DFT results

underdense amorphous InGaZnO4 of density 4.75 g/cm³, Ga atom (bonded to 4 O; 2.86 Å from the defect) at interstitial H (charge -1; as a hydroxyl; nearest metals Ga at 2.5 Å, Zn at 2.5 Å, Ga at 2.9 Å, Zn at 2.9 Å and Zn at 3.2 Å) by LAK on r²SCAN geometries (remark: such values missed their lab check; a learned potential made the glass; metals trap two of the electrons, and in HSE06 such forms are almost never as stable as charge +1; includes a lasting rearrangement of the glass) => quadrupole coupling C_Q of ⁷¹Ga 17.6 MHz
methylated amorphous SiO2 with 2.8 Si-CH3/nm² and 1.4 OH/nm² (model of SiOCH), reaction O-H* + Ru(EtCp)(NC4H4) → O-Ru(EtCp)* + pyrrole (Ru(EtCp)(NC4H4) = (ethylcyclopentadienyl)(pyrrolyl)ruthenium) at a full inhibitor layer of acetic acid (bound by AcOH + OH* → C2H3O2* + H2O; 0.7 per nm²), 10 Pa gas pressure, 1.45 nm² cell by transition-state theory on HSE06-D3(BJ)//r²SCAN+rVV10 (remark: not checked against measurements; one patch of a glass that a learned potential made; the slab may have a lower form; with estimated vibrations) => Arrhenius activation energy of desorption of the gaseous product (250 °C) 0.75 eV, log10 of the rate constant of desorption of the gaseous product in s⁻¹ (250 °C) 10.2
Si(110)/SiO2 interface, Si dangling bond (backed by three Si, a centre of the Pb family) with added H near the interface, 0.8 Å on the silicon side of interface no. 2 by HSE06 (remark: one site in one model; shallow levels aren't counted; a lower structure may be missing) => stable charge across the gap of Si 0.00 e
clean (010)-oriented β-Ga2O3 slab, reaction Ga* + 3 Hacnac(g) → Ga vacancy holding 3 H + Ga(acnac)3(g) (acnac = 4-iminopent-2-en-2-olate) at a top Ga atom (originally bonded to 3 O), cell area 1.37 nm² by HSE06-D3(BJ)//r²SCAN+rVV10 (remark: r2SCAN+rVV10 missed its lab check on which materials etch; the surface is metastable, as it has a lower form) => overall reaction energy per atom removed -3.39 eV
gas-phase reaction In(acac) → In + acac, acac: acetylacetonato by a collision-limit estimate on CCSD(T)//PBE0-D3(BJ) (remark: not checked against measurements; spin-orbit coupling is treated only roughly) => log10 of an upper bound on the high-pressure rate constant in s⁻¹ (200 °C) -23.9, log10 of an upper bound on the high-pressure rate constant in s⁻¹ (300 °C) -16.8, log10 of an upper bound on the high-pressure rate constant in s⁻¹ (400 °C) -11.8
a 4-layer stack of MoSe2 in AbA BcB AbA BcB stacking, sites lettered from the bottom, anions in capitals, in an applied vertical field D/ε0, positive upward, atoms held fixed by r²SCAN+rVV10 (remark: not checked against measurements) => calculated band gap at -2 V/nm 0.865 eV, calculated band gap at -1 V/nm 1.062 eV, calculated band gap at -0.4 V/nm 1.119 eV, calculated band gap at 0 V/nm 1.134 eV, calculated band gap at 0.4 V/nm 1.125 eV, calculated band gap at 1 V/nm 1.045 eV
bare Ir(111), surface Ir atom (bonded to 9 Ir, and to O of the adsorbate; level with the adsorbate-free surface's top heavy atom; one of 2 alike) beside intact adsorbed acetylacetone (enol), coverage 0.98 per nm² by r²SCAN on r²SCAN+rVV10 geometries => Bader charge of Ir (ground state) 0.09 e, Bader charge of Ir (with the core hole, counting its charge) -0.07 e, range of the initial-state Ir 4f7/2 shifts over the like atoms (highest less lowest) 0.20 eV
CH3CH2I adsorbed on Mo(110) by rev-vdW-DF2 (remark: this method missed its lab check) => adsorption energy (negative if bound) -1.41 eV, formation energy (against CH4(g), HI(g) and H2(g)) -0.18 eV
gas-phase reaction YCp2(SH) → YCp2 + SH by a collision-limit estimate on r²SCAN-D4//PBE0-D3(BJ) (remark: not checked against measurements) => log10 of an upper bound on the high-pressure rate constant in s⁻¹ (200 °C) -27.7, log10 of an upper bound on the high-pressure rate constant in s⁻¹ (300 °C) -19.8, log10 of an upper bound on the high-pressure rate constant in s⁻¹ (400 °C) -14.3
binding of C3H4O4 to [SiO2(OH)2]²⁻ in water to give [Si(C3H2O4)(OH)4]²⁻, ligand, in any protonation state: malonate by ωB97M-V/SMD//B3LYP-D4 with 12 explicit outer waters plus a DLPNO-CCSD(T) correction found without them (remark: not checked against measurements, and ωB97M-V/SMD's mean absolute error on binding constants is 1.8 log units; a species often fell apart among outer waters) => log10 of the equilibrium constant at 25 °C 5.7
3C-SiC [F-43m], Fe on Si's site, charge -1, 5 unpaired electrons, no free-carrier scattering, 1e20 defects/cm³ by PBEsol (partly with r²SCAN force constants) + T-matrix and Boltzmann transport (remark: the same calculation in r2SCAN missed its lab check on dopants that give free carriers; the defect's scattering is probably a little low; leaves out scattering by the defect's spin or reorientation; may not be converged in the phonon mesh) => lattice thermal conductivity at 300 K (free paths limited by boundaries to 20 nm) 29.3 W/(m K), lattice thermal conductivity at 300 K (free paths limited by boundaries to 100 nm) 64.3 W/(m K), lattice thermal conductivity at 300 K (free paths limited by boundaries to 1000 nm) 117 W/(m K)
non-crystalline In-Ga oxide of metal composition In:Ga = 2:1, In atom (neighbours O at 2.05, 2.06 and 2.11 Å; nearest metal In at 3.09 Å; 2.18 Å from the defect) at an O vacancy (charge +1; the missing O was bonded to 4 In; nearest metals In at 2.1 Å, In at 2.2 Å, In at 2.3 Å, In at 2.7 Å and Ga at 3.6 Å) by HSE06 on r²SCAN geometries (remark: not checked against measurements; a learned potential made the glass; this method's Ga and In couplings were 30 to 70% too small in two measured radicals; the isotropic part lacks core polarization; this form is never the stable one in HSE06) => isotropic ¹¹⁵In hyperfine coupling 1178 MHz, principal ¹¹⁵In hyperfine value (smallest in size) 1117 MHz, principal ¹¹⁵In hyperfine value (middle in size) 1123 MHz, principal ¹¹⁵In hyperfine value (largest in size) 1295 MHz
zirconium mononitride (ZrN) [Fm-3m], free-standing 1.83 nm thick (100) film, conduction along [011] at 300 K, 8 atomic planes thick by RPBE on rescaled r²SCAN geometries (remark: not checked against measurements) => ballistic conductance per width (Fermi level shifted by -0.2 eV) 22.4 G₀/nm, ballistic conductance per width (Fermi level shifted by -0.1 eV) 23.0 G₀/nm, ballistic conductance per width (Fermi level shifted by +0.1 eV) 24.3 G₀/nm, ballistic conductance per width (Fermi level shifted by +0.2 eV) 25.4 G₀/nm
decomposition of adsorbed SiH4 to adsorbed SiH3 and adsorbed H on silicon-terminated tetragonal MoSi2(112) with 16.9 extra silicon atoms preadsorbed per square nanometer, A = 1.24 nm² by harmonic transition-state theory on RPBE//rev-vdW-DF2 (remark: the surface itself rearranges; the layer rearranges into a lower form than its reference; the layer has a lower arrangement that the search missed; counts from the reactant's rearranged layer; the reactant is unbound in this method, so this means little) => log10 of the forward rate constant in s⁻¹ (200 °C) 7.2, log10 of the forward rate constant in s⁻¹ (300 °C) 8.0, log10 of the forward rate constant in s⁻¹ (400 °C) 8.5
MoO2Cl2 adsorbed on fluorinated monoclinic HfO2(-111), with 18.3 F per nm², coverage 0.76 per nm², intact by r²SCAN+rVV10 (remark: the surface is metastable, as it has a lower form; a bond of the surface opens) => net Bader charge on the adsorbate 0.08 e, vacuum level shift on adsorption -0.54 eV
dissociation step *CH2N(CH2)NH2 → *CH2NCH2 + *NH2 on the (111) facet of Cu by rev-vdW-DF2 (remark: not checked against measurements) => reaction energy (each species adsorbed separately) -0.77 eV
OSG (SiCOH) with one methyl group per three Si atoms (modeled as Si30C10O55H30), reaction Si-CH3 + HCl → Si-Cl + CH4 of one molecule with one Si-CH3 bond, 1.84 Å bond selected for a low-energy activated complex, first shell of 3 O and 1 C for the attacked Si, 3 H and 1 Si for the leaving C, Si–C–neighbor angles 110°, 111°, 112° by rev-vdW-DF2 on r²SCAN+rVV10 geometries (remark: the same calculation in r2SCAN+rVV10 missed its lab check on reaction energies; the glass is a bond-switching model) => reaction energy (from the free gas and the empty glass, with the by-product removed to the gas, negative if favourable) -0.93 eV
EtSH adsorbed on Si0.5Ge0.5(100)-(2×1), with one H on each dimer atom, coverage 0.82 per nm², intact by r²SCAN+rVV10 (remark: not checked against measurements; one random arrangement of the alloy) => adsorption energy (negative if bound) -0.28 eV
aluminum arsenide (AlAs), point defect O_As, growth conditions chosen to minimise the dopant's formation energy, chemical potentials of -5.51 eV (O) and -1.25 eV (As) referenced to the elements by r²SCAN with HSE06 band edges (remark: not checked against measurements) => formation energy with Fermi level at valence band top (charge +1) 1.80 eV, formation energy with Fermi level at valence band top (charge -1) 4.65 eV
short-circuited Ag(111)/wurtzite AlN(0001)/Ag(111) capacitor, ferroelectric: 8 cation layers, single domain, electrodes: FCC Ag strained to the ferroelectric, interfaces: abrupt by PBEsol on r²SCAN+rVV10 geometries (remark: the same calculation in r2SCAN+rVV10 missed its lab check; the electrode is strained by up to 5.3%; an electrode reconstructed; includes any change in the interface's bonding) => change in the electron barrier on polarization switching (pointing away from the electrode minus toward it) 1.17 eV
bare Ru(0001), reaction Ta(NMe2)5 → C10H29N5Ta* + H* (by C-H scission; Ta(NMe2)5 = pentakis(dimethylamido)tantalum) at a full inhibitor layer of acetylacetone (enol) (bound by Hacac → C5H7O2* + ½ H2; 2.5 per nm²), 1.57 nm² cell, gas at 10 Pa by transition-state theory on r²SCAN+rVV10 (remark: not checked against measurements; with estimated vibrations) => log10 of the prefactor of the reaction from the adsorbed state in s⁻¹ (250 °C) 9.6, log10 of the rate constant of the reaction from the adsorbed state in s⁻¹ (250 °C) -0.2
ruthenium aluminide (RuAl) [Pm-3m], C trapped at a vacancy of Al, C with 4 Ru and 1 Al neighbors by r²SCAN+rVV10 on rescaled r²SCAN geometries (remark: not checked against measurements; the lone vacancy reconstructs, with one Ru atom moved from its own site to a site of Al) => binding energy of interstitial C to the vacancy (positive if they attract, without zero-point energy) 1.17 eV, binding energy of interstitial C to the vacancy (positive if they attract, with zero-point energy from r2SCAN) 1.19 eV
reaction TiF2(NH3)(g) + e⁻ → TiF(NH3)⁺(g) + F(g) + 2e⁻ by PBE0-D3(BJ)//ωB97X-D3(BJ) (remark: not checked against measurements) => thermochemical threshold energy at 0 K 12.35 eV
amorphous phase of In-Ga-Zn-O with 4:2:3 cation stoichiometry, Zn atom (neighbours O at 1.91, 1.92, 2.02 and 2.02 Å; nearest metal In at 2.88 Å), defect-free, melt-quenched sample 1 by r²SCAN ΔSCF (remark: not checked against measurements; a learned potential made the glass) => core-level Zn 2p binding-energy shift (relative to its element's mean in the defect-free film) 0.16 eV
gas-phase reaction SeH(OEt) → Se + EtOH by transition-state theory on ωB97M-V//PBE0-D3(BJ) (remark: not checked against measurements; the products need a change of spin) => log10 of the high-pressure rate constant in s⁻¹ (200 °C) -5.9, log10 of the high-pressure rate constant in s⁻¹ (300 °C) -2.6, log10 of the high-pressure rate constant in s⁻¹ (400 °C) -0.2
TiN(001)/a-Al2O3/TiN(001) (+5.2 O/nm²), Al atom (bonded to 4 O at 1.72 to 1.92 Å; 2.7 Å from the defect's centre; 5.3 Å into the amorphous Al2O3 from the electrode's outer plane) at an O vacancy (3.8 Å into the amorphous Al2O3 from the electrode's outer plane) in a stack by PBEsol ΔSCF on r²SCAN geometries (remark: atoms' shifts narrowly missed their lab check; one small model of the interface; the stack has a lower, rebuilt form; the frozen core made Al's shifts 12% off in test molecules) => core-level Al 2p binding-energy shift (relative to the same atom without the defect) 0.53 eV, initial-state part of the Al 2p shift (relative to the same atom without the defect) 0.55 eV, final-state (screening) part of the Al 2p shift (relative to the same atom without the defect) -0.02 eV
gas-phase reaction Zr(N(CH3)2)4 → ZrH(N(CH3)2)3 + CH3NCH2 by optB88-vdW//PBE0-D3(BJ) (remark: the same calculation in ωB97M-V missed its lab check on main-group barriers; the saddle lies below the separated products) => activation enthalpy at 298 K (one step) 157.5 kJ/mol
wurtzite GaN with Y on 33.3% of the cation sites, (0001) film at -1% biaxial strain, one quasi-random Ga32Y16N48 cell by HSE06 on r²SCAN+rVV10 geometries (remark: this method missed its lab check) => calculated band gap (counting any defect levels) 3.1 eV
reaction CH3* → CH2* + H* on Si-terminated ZrSi2(021) (axes c < a < b) by r²SCAN+rVV10//rev-vdW-DF2 (remark: the same calculation in rev-vdW-DF2 missed its lab check) => activation barrier from the adsorbed reactant 1.15 eV
non-crystalline Ga-Zn oxide of metal composition Ga:Zn = 5:1, Ga atom (bonded to 5 O; 3.35 Å from the defect) at an O vacancy (charge 0; the missing O was bonded to 3 Ga; nearest metals Ga at 1.4 Å, Ga at 1.5 Å, Ga at 2.1 Å, Ga at 3.2 Å and Ga at 3.3 Å) by r2SCAN (remark: such values missed their lab check; a learned potential made the glass) => quadrupole coupling C_Q of ⁷¹Ga 16.9 MHz, field-gradient asymmetry η 0.14
wurtzite AlN [P63mc], Ti on Al's site, charge +1, no free-carrier scattering, 1e20 defects/cm³, averaged over directions by HSE06 (partly with r²SCAN force constants) + T-matrix and Boltzmann transport (remark: the same calculation in r2SCAN missed its lab check on dopants that give free carriers; the defect's scattering is probably a little low) => lattice thermal conductivity at 300 K (free paths limited by boundaries to 20 nm) 32.2 W/(m K), lattice thermal conductivity at 300 K (free paths limited by boundaries to 100 nm) 75.6 W/(m K), lattice thermal conductivity at 300 K (free paths limited by boundaries to 1000 nm) 144 W/(m K)
CH3N(C)CH2CH2NC adsorbed on the Al/Co termination of CoAl(110) by rev-vdW-DF2 => shortest bond from adsorbate C to surface Co 1.76 Å, shortest bond from adsorbate C to surface Al 2.30 Å, longest C-N bond length within the adsorbate 1.46 Å, C-C bond length within the adsorbate 1.54 Å